Computed values

K4PoSe (space group P4/mmm) by r2SCAN+rVV10 -> electron effective mass 0.31 m_e
C9H7AgN2 (space group P21) by r2SCAN+rVV10 -> electron effective mass 2.60 m_e
Ca$_{4}$SSe$_{3}$ (space group No. 13) by r2SCAN+rVV10 -> electron effective mass 0.41 m_e
epsilon-S$_{3}$Tm$_{2}$ by DFT-r2SCAN -> electron effective mass 1.00 m_e
HgCdS2 (space group I-42d) by r2SCAN+rVV10 -> electron effective mass 0.09 m_e
BiIn$_{4}$NaS$_{8}$ (space group No. 160) by r2SCAN+rVV10 -> electron effective mass 0.18 m_e
Cr$_{2}$NbO$_{9}$Sr$_{3}$ (space group No. 164) by r2SCAN+U -> electron effective mass 5.50 m_e
C$_{26}$H$_{34}$N$_{4}$ (space group No. 2) by r2SCAN+rVV10 -> electron effective mass 2.50 m_e
BeHO$_{5}$Pu (space group No. 15) by DFT-r2SCAN -> electron effective mass 8.00 m_e
F$_{6}$MgRbRh (space group No. 74) by DFT-r2SCAN -> electron effective mass 3.20 m_e
Zn2(O2)F4 (space group C2/m) by r2SCAN+rVV10 -> electron effective mass 7.30 m_e
KPmIn2I6 (space group R3) by r2SCAN+rVV10 -> electron effective mass 2.70 m_e
PrHoS3 (space group Cmcm) by DFT-r2SCAN -> electron effective mass 0.55 m_e
K$_{2}$O$_{7}$Tl$_{4}$ (space group No. 162) by DFT-r2SCAN -> electron effective mass 0.22 m_e
HoO$_{8}$RbSe$_{2}$ (space group No. 147) by DFT-r2SCAN -> electron effective mass 0.62 m_e
Pm2(CN2)S2 (space group C2/m) by DFT-r2SCAN -> electron effective mass 1.10 m_e
Na$_{2}$S$_{4}$W (space group No. 121) by r2SCAN+rVV10 -> electron effective mass 0.79 m_e
Cl$_{6}$GaLiPb$_{2}$ (space group No. 146) by r2SCAN+rVV10 -> electron effective mass 1.90 m_e
C$_{2}$CuRb (space group No. 123) by DFT-r2SCAN -> electron effective mass 0.53 m_e
AlF$_{12}$Na$_{6}$ (space group No. 148) by DFT-r2SCAN -> electron effective mass 3.80 m_e
AmF$_{8}$Na$_{3}$ (space group No. 139) by DFT-r2SCAN -> electron effective mass 9.20 m_e
I$_{2}$O$_{8}$Pu (space group No. 14) by r2SCAN+rVV10 -> electron effective mass 25.00 m_e
Ba$_{4}$Cu$_{2}$Nd$_{2}$O$_{9}$ (space group No. 118) by DFT-r2SCAN -> electron effective mass 3.30 m_e
ClI$_{2}$Y (space group No. 12) by r2SCAN+rVV10 -> electron effective mass 1.50 m_e